When a neutral oxygen vacancy defect (Va$_{\mathrm{O}}$) (4-fold site) in monoclinic HfVO$_{4}$ (space group P2/c) (24-atom cell) is calculated with r2SCAN, the largest displacement magnitude among host-lattice atoms is 0.091 Å.

When the neutral lithium interstitial (Li$_{\mathrm{i}}$) in orthorhombic In$_{8}$PAs$_{6}$Sb (space group Fmm2) (32-atom cell) is calculated with r2SCAN, the largest displacement magnitude among host-lattice atoms is 0.098 Å.

We ran r2SCAN on the neutral hydrogen interstitial (H$_{\mathrm{i}}$) in hexagonal Mg$_{14}$NbCu (space group P$\bar{6}$m2) (48-atom cell) and found that its largest displacement magnitude among host-lattice atoms is 0.131 Å.

We ran r2SCAN on the neutral oxygen interstitial (O$_{\mathrm{i}}$) in tetragonal Zr$_{4}$N$_{3}$ (space group I4/mmm) (35-atom cell) and found that its largest displacement magnitude among host-lattice atoms is 0.029 Å.

When a neutral C interstitial in LaIrCoP2 (space group I-4m2) (25-atom cell) is calculated with r2SCAN, the largest displacement magnitude among host-lattice atoms is 0.045 Å.

When neutral interstitial sulfur (S$_{\mathrm{i}}$) in orthorhombic Al$_{2}$SSe$_{2}$ (space group Imm2) (45-atom cell) is calculated with HSE06, the largest displacement magnitude among host-lattice atoms is 1.084 Å.

When the neutral neon interstitial (Ne$_{\mathrm{i}}$) in hexagonal Hf$_{3}$N (space group P6$_{3}$22) (24-atom cell) is calculated with r2SCAN, the largest displacement magnitude among host-lattice atoms is 0.132 Å.

We ran r2SCAN on neutral interstitial aluminum (Al$_{\mathrm{i}}$) in tetragonal AgAl$_{7}$ (space group P4/mmm) (32-atom cell) and found that its largest displacement magnitude among host-lattice atoms is 2.214 Å.

We ran r2SCAN on a neutral Pd interstitial in PdTl2F5 (space group P4/mmm) (32-atom cell) and found that its largest displacement magnitude among host-lattice atoms is 0.161 Å.

We ran r2SCAN on a neutral Li interstitial in SrHfP2 (space group R3m) (28-atom cell) and found that its largest displacement magnitude among host-lattice atoms is 0.151 Å.

We ran r2SCAN on neutral interstitial tin (Sn$_{\mathrm{i}}$) in hexagonal La$_{3}$IrPd$_{2}$Sn$_{3}$ (space group P$\bar{6}$2m) (27-atom cell) and found that its largest displacement magnitude among host-lattice atoms is 2.479 Å.

When a neutral O interstitial in CdO (space group P63mc) (32-atom cell) is calculated with r2SCAN, the largest displacement magnitude among host-lattice atoms is 0.909 Å.

When neutral interstitial calcium (Ca$_{\mathrm{i}}$) in monoclinic Ca$_{2}$ZrSnN$_{4}$ (space group P2/m) (32-atom cell) is calculated with r2SCAN, the largest displacement magnitude among host-lattice atoms is 0.613 Å.

We ran r2SCAN on the neutral carbon interstitial (C$_{\mathrm{i}}$) in rhombohedral Ti$_{3}$Pd$_{2}$Al$_{2}$ (space group R$\bar{3}$m) (28-atom cell) and found that its largest displacement magnitude among host-lattice atoms is 0.399 Å.

We ran r2SCAN on neutral antisite boron on the nickel sublattice (BNi) (12-fold site) in trigonal Ni$_{6}$BSi$_{2}$ (space group P31m) (27-atom cell) and found that its largest displacement magnitude among host-lattice atoms is 0.397 Å.

We ran r2SCAN on the neutral copper interstitial (Cu$_{\mathrm{i}}$) in trigonal RbKTeF$_{6}$ (space group P3) (27-atom cell) and found that its largest displacement magnitude among host-lattice atoms is 1.144 Å.

When the neutral boron interstitial (B$_{\mathrm{i}}$) in cubic RuIr$_{3}$ (space group Pm$\bar{3}$m) (32-atom cell) is calculated with r2SCAN, the largest displacement magnitude among host-lattice atoms is 0.121 Å.

We ran r2SCAN+D3(BJ) on the neutral oxygen interstitial (O$_{\mathrm{i}}$) in trigonal Ag$_{2}$RhBr$_{6}$ (space group P$\bar{3}$1m) (27-atom cell) and found that its largest displacement magnitude among host-lattice atoms is 0.937 Å.

When a neutral O interstitial in Mg2Rh (space group Cmcm) (36-atom cell) is calculated with r2SCAN, the largest displacement magnitude among host-lattice atoms is 0.275 Å.

We ran r2SCAN on a neutral In interstitial in MgZr5In6 (space group P-1) (24-atom cell) and found that its largest displacement magnitude among host-lattice atoms is 2.309 Å.

When neutral interstitial tellurium (Te$_{\mathrm{i}}$) in monoclinic BaCuCrTe$_{3}$ (space group P2$_{1}$/m) (24-atom cell) is calculated with r2SCAN, the largest displacement magnitude among host-lattice atoms is 0.572 Å.

We ran r2SCAN on the neutral carbon interstitial (C$_{\mathrm{i}}$) in tetragonal Hf$_{2}$TiGe$_{2}$ (space group P4/mbm) (30-atom cell) and found that its largest displacement magnitude among host-lattice atoms is 0.150 Å.

When the neutral nitrogen interstitial (N$_{\mathrm{i}}$) in hexagonal Ti$_{6}$CSb$_{2}$ (space group P$\bar{6}$2m) (27-atom cell) is calculated with r2SCAN, the largest displacement magnitude among host-lattice atoms is 0.456 Å.

We ran r2SCAN on neutral antisite aluminum on the phosphorus sublattice (AlP) (site 2 of 6) in monoclinic Al$_{2}$BP$_{3}$ (space group Cm) (72-atom cell) and found that its largest displacement magnitude among host-lattice atoms is 0.275 Å.

We ran r2SCAN+rVV10 on a neutral Mg interstitial in MgGe2I6 (space group P-1) (36-atom cell) and found that its largest displacement magnitude among host-lattice atoms is 1.453 Å.

We ran r2SCAN on the neutral argon interstitial (Ar$_{\mathrm{i}}$) in monoclinic Y$_{6}$P$_{5}$As (space group C2/m) (36-atom cell) and found that its largest displacement magnitude among host-lattice atoms is 0.256 Å.

We ran PBEsol on the neutral lithium interstitial (Li$_{\mathrm{i}}$) in monoclinic Ba$_{2}$UCu$_{2}$S$_{5}$ (space group C2/m) (30-atom cell) and found that its largest displacement magnitude among host-lattice atoms is 0.346 Å.

When neutral interstitial silicon (Si$_{\mathrm{i}}$) in orthorhombic Si$_{11}$C (space group Pmm2) (48-atom cell) is calculated with PBEsol, the largest displacement magnitude among host-lattice atoms is 1.083 Å.

When a neutral Mo interstitial in WMoSe4 (space group P-6m2) (24-atom cell) is calculated with r2SCAN+rVV10, the largest displacement magnitude among host-lattice atoms is 0.142 Å.

When a neutral silicon vacancy defect (VSi) (site 1 of 8) in monoclinic GeSi$_{4}$C$_{2}$ (space group Cm) (42-atom cell) is calculated with r2SCAN, the largest displacement magnitude among host-lattice atoms is 0.427 Å.

We ran r2SCAN on a neutral Li interstitial in SiGe (space group Pmmn) (32-atom cell) and found that its largest displacement magnitude among host-lattice atoms is 0.063 Å.

When neutral interstitial sulfur (S$_{\mathrm{i}}$) in monoclinic Zn$_{7}$S$_{4}$Se$_{3}$ (space group Cm) (28-atom cell) is calculated with HSE06, the largest displacement magnitude among host-lattice atoms is 1.024 Å.